Computed values

Calculations on the ligand transfer F* + AlCl3 → Cl* + AlFCl2, which hands Cl to a top Hf atom (originally bonded to 5 F and 3 O) on fluorinated m-HfO$_{2}$($\bar{1}$11) with 18.3 F/nm² (in-plane supercell area: 1.31 nm2) with ωB97M-V//r²SCAN+rVV10 (remark: not checked against measurements; other bonds change too; the starting site has a lower form; the surface is metastable, as it has a lower form) yield a reaction energy (from the most strongly bound state found to the separated products) of 2.01 eV.
Calculations on Tc on Zn's site in wurtzite ZnO (space group P63mc) (charge +3, spin 1, about C3v symmetry, nucleus: O with 1 Tc at 1.98 Å and 3 Zn at 2.09 Å, 1.98 Å from the atom with the most spin) with HSE06 yield a principal ¹⁷O hyperfine value (smallest in size) of 6.58 MHz, a principal ¹⁷O hyperfine value (middle in size) of -8.33 MHz, a principal ¹⁷O hyperfine value (largest in size) of -8.33 MHz and a core-polarization part of the isotropic ¹⁷O hyperfine coupling of 6.52 MHz.
With r2SCAN, we obtain for O_i near the a-HfO$_{2}$/a-InGaZn$_{4}$O$_{7}$ interface (0.5 Å from interface 1 in a-InGaZn$_{4}$O$_{7}$, bonded to 2 O for q = +2 and to 2 Hf + 1 Zn for q = -2) (remark: one site in one model; a metastable level in HSE06; the glass itself may hold the carrier; its depth differs with its charge; the same calculation in HSE06 missed its lab check) a transition level above valence band of amorphous InGaZn4O7 (+2/+1) of 0.52 eV.
With RPBE on rescaled r²SCAN geometries, we obtain for the Mn-O pair (Mn on Cu's site and interstitial O) in CuAl2 (space group I4/mcm) (θ phase structure, 96-site supercell) (remark: not checked against measurements; the functionals find different magnetic states) a binding energy (of the most stable configuration found, positive if they attract) of 0.083 eV.
With G0W0@ωB97X-D3(BJ)//ωB97X-D3(BJ), we obtain for gaseous Ga(dmae) (name: (2-dimethylaminoethoxo)gallium) (remark: not checked against measurements) a binding energy of occupied level 2 (counted from the highest, with levels of like energy grouped) of 9.4 eV, a binding energy of occupied level 3 (counted from the highest, with levels of like energy grouped) of 9.7 eV, a binding energy of occupied level 4 (counted from the highest, with levels of like energy grouped) of 11.0 eV, a binding energy of occupied level 5 (counted from the highest, with levels of like energy grouped) of 13.0 eV, a binding energy of occupied level 6 (counted from the highest, with levels of like energy grouped) of 13.2 eV and a binding energy of occupied level 7 (counted from the highest, with levels of like energy grouped) of 13.9 eV.
With HSE06 on r²SCAN geometries, we obtain for an O atom (bonded to 3 Ga; 3.06 Å from the defect) at an O vacancy holding one H (charge +1; as H on metal; the missing O was bonded to 1 In and 2 Ga; nearest metals Ga at 2.0 Å, In at 2.1 Å, Ga at 3.0 Å, Ga at 3.1 Å and Ga at 3.6 Å) in amorphous oxide of In and Ga in the atomic ratio 1:5 (remark: such values missed their lab check; a learned potential made the glass) a quadrupole coupling C_Q of ¹⁷O of 4.78 MHz.
Calculations on the gas-phase protolysis Co(EtCp)2 + HCl → Co(EtCp)Cl + EtCpH (EtCpH: 1-ethylcyclopentadiene) with r²SCAN-D4//ωB97X-D3(BJ) (remark: the same calculation in ωB97M-V missed its lab check on transition metals' reaction enthalpies) yield a reaction enthalpy at 298 K of 45.3 kJ/mol.
With G0W0@ωB97X-D3(BJ)//ωB97X-D3(BJ), we obtain for gaseous Nb(NtBu)Cl (name: (tert-butylimido)chloroniobium) (remark: not checked against measurements) a binding energy of occupied level 7 (counted from the highest, with levels of like energy grouped) of 12.4 eV, a binding energy of occupied level 8 (counted from the highest, with levels of like energy grouped) of 12.6 eV, a binding energy of occupied level 9 (counted from the highest, with levels of like energy grouped) of 13.1 eV, a binding energy of occupied level 10 (counted from the highest, with levels of like energy grouped) of 13.9 eV, a binding energy of occupied level 11 (counted from the highest, with levels of like energy grouped) of 15.2 eV and a binding energy of occupied level 12 (counted from the highest, with levels of like energy grouped) of 15.4 eV.
With r2SCAN, we obtain for an In atom (bonded to 7 O; 3.80 Å from the defect) at interstitial H (charge -1; as H on metal; nearest metals Zn at 1.8 Å, In at 1.8 Å, Zn at 3.2 Å, Ga at 3.4 Å and Ga at 3.7 Å) in non-crystalline In–Ga–Zn oxide with [In]:[Ga]:[Zn] = 4:1:1 (remark: not checked against measurements; a learned potential made the glass; usually not the lowest form at this charge; includes a lasting rearrangement of the glass; without the cell's charged background, about 0.2 eV higher per unit of positive charge; with the core hole its sign may differ) an initial-state In 1s binding-energy shift (relative to its element's mean in the defect-free film) of 0.05 eV and an initial-state In 1s binding-energy shift (relative to the same atom without the defect) of 0.01 eV.
Calculations on an O atom (bonded to 1 In and 2 Ga; 2.72 Å from the defect) at an O vacancy holding two H (charge +2; as one H on metal and a hydroxyl; the missing O was bonded to 2 In and 2 Ga; nearest metals Ga at 1.9 Å, Ga at 2.4 Å, In at 2.5 Å, In at 3.0 Å and In at 3.4 Å) in non-crystalline In–Ga–Zn oxide with [In]:[Ga]:[Zn] = 2:3:1 with r2SCAN (remark: not checked against measurements; a learned potential made the glass; without the cell's charged background, about 0.2 eV higher per unit of positive charge; with the core hole its sign may differ) yield an initial-state O 1s binding-energy shift (relative to its element's mean in the defect-free film) of 0.13 eV and an initial-state O 1s binding-energy shift (relative to the same atom without the defect) of 0.23 eV.
With DD-r²SCAN + one-dimensional multiphonon theory with HSE06 coupling, we obtain for selenium at the oxygen position (SeO) in baddeleyite (zirconia) (3-fold Zr-coordinated O site, mean distance 2.09 Å, total magnetic moment 0 μB for q = +4 and 1 μB for q = +3, metastable configuration for q = +4) (remark: it has rearranged away from the named sites; one charge is never the lowest (negative U); the host also self-traps holes; the repulsion is overstated; such values missed their lab check badly, and real capture can be far faster) a direct multiphonon capture cross-section at 300 K (hole capture at charge +3) of 8.3e-22 cm².
Calculations on antimony at the gallium position (SbGa) in indium gallium zinc oxide (space group R3m) (modeled as ordered, q = +2 defects at 1E20/cm³, no phonon scattering by electrons or holes) with PBEsol (partly with r²SCAN force constants) + T-matrix and Boltzmann transport (remark: the same calculation in r2SCAN missed its lab check on dopants that give free carriers; the real, disordered material conducts heat much less well) yield a mean phonon-defect scattering rate from the mass change alone (1.5 THz) of 0.39 ns⁻¹.
Calculations on interstitial H near the interface of SiO2 on relaxed Si0.5Ge0.5(001) (depth 0.3 Å in Si$_{0.5}$Ge$_{0.5}$ (interface 1), 2-fold Si coordination for q = +1, 1-fold for q = -1) with HISS (remark: one site in one model; the same calculation in HSE06 missed its lab check) yield a transition level above valence band of Si0.5Ge0.5 (+1/-1) of 0.79 eV.
With G0W0@ωB97X-D3(BJ)//ωB97X-D3(BJ), we obtain for gaseous C2F3 (name: trifluorovinyl radical) (remark: not checked against measurements) a binding energy of occupied level 1 (counted from the highest, with levels of like energy grouped) of 10.6 eV, a binding energy of occupied level 2 (counted from the highest, with levels of like energy grouped) of 10.9 eV, a binding energy of occupied level 3 (counted from the highest, with levels of like energy grouped) of 12.0 eV, a binding energy of occupied level 4 (counted from the highest, with levels of like energy grouped) of 16.2 eV, a binding energy of occupied level 5 (counted from the highest, with levels of like energy grouped) of 16.8 eV and a binding energy of occupied level 6 (counted from the highest, with levels of like energy grouped) of 17.3 eV.
Calculations on monolayer Ga$_{2}$SeTe$_{2}$ in the α-In$_{2}$Se$_{3}$ structure with atomic sequence Te–Ga–Se–Ga–Te from bottom to top (fixed-lattice uniform reversal) with LDA (remark: not checked against measurements; the gap closes away from the polar form, so it's sensitive to the k-mesh) yield a switching barrier of 9.12 meV per 5-atom cell.
Calculations on the reaction Ni(CO)4* → Ni(CO)3* + CO* on Ni-terminated δ-Ni2Si(100) (axes b < a < c) precovered with 22.9 Ni per nm² (1.05 nm² cell) with harmonic transition-state theory on RPBE//rev-vdW-DF2 (remark: may be too fast, as any rise to the separated fragments isn't counted) yield a log10 of the reaction probability per collision from the gas (300 °C) of 0.0.
Calculations on CH$_{2}$CF$_{2}$* → CHCF$_{2}$* + H* on Ir(100) with harmonic transition-state theory on r²SCAN+rVV10//rev-vdW-DF2 (remark: the same calculation in rev-vdW-DF2 missed its lab check on barriers) yield a log10 of the forward rate constant in s⁻¹ (200 °C) of 10.3, a log10 of the forward rate constant in s⁻¹ (300 °C) of 10.7, a log10 of the forward rate constant in s⁻¹ (400 °C) of 11.0, a log10 of the backward rate constant in s⁻¹ (300 °C, per site at unit coverages) of 6.9 and a log10 of the reaction probability per collision from the gas (300 °C) of 0.0.
With r2SCAN, we obtain for a Zn atom (bonded to 4 O; 3.44 Å from the defect) at interstitial H (charge -1; as a hydroxyl; nearest metals Ga at 2.4 Å, Ga at 2.5 Å, Ga at 2.5 Å, Ga at 2.7 Å and Ga at 2.9 Å) in amorphous Ga-Zn oxide (Ga:Zn = 5:1) (remark: not checked against measurements; a learned potential made the glass; metals trap two of the electrons; includes a lasting rearrangement of the glass; without the cell's charged background, about 0.2 eV higher per unit of positive charge; with the core hole its sign may differ) an initial-state Zn 1s binding-energy shift (relative to its element's mean in the defect-free film) of 0.24 eV and an initial-state Zn 1s binding-energy shift (relative to the same atom without the defect) of 0.04 eV.
Calculations on palladium at the tin position (PdSn) in rutile tin dioxide (space group P4$_{2}$/mnm) (lowest formation energy configuration for each q) with HSE06 (remark: not checked against measurements) yield a lowest principal value of the elastic dipole (positive if it expands the crystal) (charge 0) of -7.0 eV, a middle principal value of the elastic dipole (positive if it expands the crystal) (charge 0) of -6.4 eV and a highest principal value of the elastic dipole (positive if it expands the crystal) (charge 0) of -5.2 eV.
Calculations on the silicon–carbon complex (SiB–CB) in h-boron nitride (at the measured lattice, charge +1, spin 1/2, about C1 symmetry, nucleus: C with 3 N at 1.34 to 1.38 Å, part of the defect, 2.66 Å from the atom with the most spin) with r²SCAN on HSE06 geometries (remark: in a test radical the isotropic part was over 25% off the all-electron value) yield an isotropic ¹³C hyperfine coupling a of 8.26 MHz and an axial ¹³C hyperfine coupling b (A∥ = a + 2b) of 5.08 MHz.
Calculations on an In atom (bonded to 6 O at 2.11 to 2.31 Å) in amorphous In-Ga-Zn oxide (In:Ga:Zn = 2:1:3) (defect-free, quenched sample 4) with LAK on r²SCAN geometries (remark: such values missed their lab check, which had only other elements; a learned potential made the glass) yield a quadrupole coupling C_Q of ¹¹⁵In of 208 MHz.
With HSE06, we obtain for V_O near the HfO$_{2}$/GaAs(001) interface (Ga-terminated GaAs) (3.5 Å into the amorphous HfO2 from interface 2, the lower cation-terminated (001) face of GaAs against HfO2, at a site bonded to 2 Hf) (remark: one site in one model; this method missed its lab check) an isotropic Hf-177 hyperfine coupling of the atom with the most spin (charge state +1) of 296.5 MHz.
With r2SCAN, we obtain for antisite silicon on the hafnium sublattice (SiHf) in hafnon (hafnium silicate) (total spin moment of 2 μB in the +2 charge state and 1 μB in the +1 charge state) (remark: the same atoms are lower as another defect; one charge would lose its carrier to a band; such values missed their lab check) an effective phonon energy (charge +2, along the +2/+1 configuration coordinate) of 15 meV, a relaxation energy (charge +1, from the geometry of charge +2) of 0.49 eV, a Huang Rhys factor (charge +1, from the geometry of charge +2) of 12, an effective phonon energy (charge +1, along the +2/+1 configuration coordinate) of 22 meV and an emission width at 0 K (electron capture at charge +2) of 0.43 eV.
With r2SCAN, we obtain for a Ga atom (bonded to 5 O; to 6 O without the defect; 2.09 Å from the defect) at an O vacancy (charge +2; the missing O was bonded to 4 Ga; nearest metals Ga at 2.0 Å, Ga at 2.1 Å, Ga at 2.5 Å, Ga at 2.7 Å and Ga at 3.1 Å) in amorphous Ga$_{2}$O$_{3}$ (a-Ga$_{2}$O$_{3}$) (remark: such values missed their lab check; a learned potential made the glass) a quadrupole coupling C_Q of ⁷¹Ga of -18.9 MHz and a field-gradient asymmetry η of 0.52.
With r²SCAN+rVV10, we obtain for a 3-atom Mo cluster on bare monoclinic WO3(001) (lowest form found, unreacted with the surface) (remark: this method missed its lab check; an atom lies within the surface; may include a change of the surface itself; includes a change of depth between the clusters; rests on an intact structure that is metastable against reacting with the surface) an energy to detach one atom as an isolated adatom of -0.13 eV.
Calculations on hydrogen interstitial (H_i) in a-In-Ga-Mg-O with In:Ga:Mg = 1:1:1 (two H–In bonds (1.82 Å, 2.07 Å), first O neighbour of H at 2.56 Å, defect in the -1 charge state) with r2SCAN (remark: a learned potential made the glass; this method's wavenumbers just missed their lab check) yield a highest harmonic wavenumber of H of 1562 cm-1 and a Bader charge of H of -0.46 e.
With harmonic transition-state theory on RPBE//rev-vdW-DF2, we obtain for the elementary step *Ti(CH$_{3}$)Cl → *Ti(CH$_{3}$) + *Cl on the Si/Ti-terminated (131) facet of TiSi$_{2}$ (C54 structure, a < b < c) a log10 of the forward rate constant in s⁻¹ (200 °C) of -0.7, a log10 of the forward rate constant in s⁻¹ (300 °C) of 1.7, a log10 of the forward rate constant in s⁻¹ (400 °C) of 3.3 and a log10 of the backward rate constant in s⁻¹ (300 °C, per site at unit coverages) of 9.4.
With r2SCAN, we obtain for beryllium selenide (space group F$\bar{4}$3m) (tensile loading in the [111] direction, uniaxial stress state) a transverse strain (perpendicular to the load and to [1-10], at 13.8% tensile strain) of -1.3 % and a transverse strain (perpendicular to the load and to [1-10], at 15% tensile strain) of -1.3 %.
With RPBE on r²SCAN geometries, we obtain for an extra Bi atom in amorphous NbN (relaxed from the largest voids, mean over sites) (remark: not checked against measurements; a learned potential made the glass; the glass settled further at some sites) a solution energy (against bulk Bi) of 2.62 eV.
With optB88-vdW on rev-vdW-DF2 geometries, we obtain for an ordered monolayer of the sulfonic acid C6H6O3S (R-SO3H → RSO3* + ½ H2, R = phenyl) on bare Ni(111) substrate (packing density 4.81 molecules/nm², 2 per supercell) (remark: this kind of calculation missed its lab check; such changes were mostly too negative; noisy by about 0.05 eV) a change in work function on coating of -2.70 eV.
With r²SCAN ΔSCF on r²SCAN+rVV10 geometries, we obtain for a Mo atom (in F5Mo; bonded to 5 F, and to O of the surface) of reacted MoF6 (split into F5MoO (with O from the slab, on In) and F (on In)) on C-type (bixbyite) In$_{2}$O$_{3}$(111) without adsorbates (at a coverage of 0.56/nm²) (remark: not checked against measurements; other products may be lower; less sure, as electrons probably drifted into a level that the hole pulls down; less sure for a transition metal in a compound) a core-level Mo 3d5/2 binding-energy shift (relative to Mo bonded to 6 F in gaseous MoF6) of -4.58 eV and a final-state (screening) part of the Mo 3d5/2 shift (relative to Mo bonded to 6 F in gaseous MoF6) of -2.80 eV.
With r²SCAN-D4/SMD//B3LYP-D4 with 12 explicit outer waters, we obtain for the aqueous equilibrium [Ru(NO3)2(H2O)4]⁺ ⇌ [Ru(NO3)2(OH)(H2O)3] + H⁺ (ligand, in any protonation state: nitrate) (remark: the same calculation in ωB97M-V/SMD missed its lab check; the method's mean absolute error on like measurements is 2.6 log units) a pKa at 25 °C of 0.6.